Simulation summary

We ran r2SCAN shifted to the HSE06 gap on silver hexafluoroantimonate (P3̄1c) and found that its n(E ⊥ c) at 589 nm is 1.50 and its index of refraction for c-polarized light (589 nm) is 1.52.
We ran r2SCAN on Ru₂CoV₃ (Cmmm) and found that its largest on-site spin moment (sphere-integrated) is 1.67 Bohr magnetons.